When Mn6Pt9Zn2Ga2 (P4mm) is calculated with r2SCAN, the ρ is 13.69 g/cm^3, the energy of cohesion is 4.85 eV atom⁻¹ and the N(EF) is 0.147 per eV per atom. When tetragonal La3Ce4Th4 (I4/mmm) is calculated with r2SCAN, the ρ is 9.38 g/cm^3, the signed distance to the hull of all other phases (positive above) is 56 meV atom⁻¹, the energy of cohesion is 4.62 eV atom⁻¹ and the N(EF) is 1.69 per eV per atom. We ran r2SCAN+rVV10 on orthorhombic Na2CuBe3P3 (Cmcm) and found that its ρ is 2.60 g/cm^3 and its energy of cohesion is 3.60 eV atom⁻¹. When orthorhombic Ba4CoTi3O11 (Cmm2) is calculated with r2SCAN, the ρ is 5.99 g/cm^3, the signed distance to the hull of all other phases (positive above) is 31 meV atom⁻¹ and the energy of cohesion is 6.16 eV atom⁻¹. When rhombohedral Y2GeCl2 (R-3m) is calculated with r2SCAN+rVV10, the ρ is 4.06 g/cm^3, the signed distance to the hull of all other phases (positive above) is -39 meV atom⁻¹ and the energy of cohesion is 5.03 eV atom⁻¹. When orthorhombic Eu2SiO4 (Fddd) is calculated with r2SCAN, the ρ is 6.32 g/cm^3 and the energy of cohesion is 6.11 eV atom⁻¹. In the lab, Eu2SiO4 (monoclinic, P21/c) shows a density of 6.67 g/cm³ (single crystal, 293 K). We ran r2SCAN on monoclinic CaYbH4 (P21/m) and found that its ρ is 5.29 g/cm^3, its signed distance to the hull of all other phases (positive above) is 3 meV atom⁻¹ and its energy of cohesion is 2.93 eV atom⁻¹. We ran PBE on LaBN2 (Cmce) and found that its ρ is 6.59 g/cm^3, its signed distance to the hull of all other phases (positive above) is 273 meV atom⁻¹ and its energy of cohesion is 6.34 eV atom⁻¹. We ran r2SCAN on orthorhombic TiVB4 (Immm) and found that its ρ is 4.84 g/cm^3, its signed distance to the hull of all other phases (positive above) is 6 meV atom⁻¹, its energy of cohesion is 6.63 eV atom⁻¹ and its N(EF) is 0.29 per eV per atom. When TiTaO4 (Pc) is calculated with r2SCAN+U, the ρ is 7.18 g/cm^3 and the signed distance to the hull of all other phases (positive above) is -50 meV atom⁻¹. When cubic Cs2HgS (Fm-3m) is calculated with PBE, the ρ is 5.25 g/cm^3, the signed distance to the hull of all other phases (positive above) is 82 meV atom⁻¹ and the energy of cohesion is 1.87 eV atom⁻¹. When monoclinic HoHfTa3C5 (Cm) is calculated with PBE, the ρ is 12.96 g/cm^3, the signed distance to the hull of all other phases (positive above) is 45 meV atom⁻¹ and the N(EF) is 0.27 per eV per atom.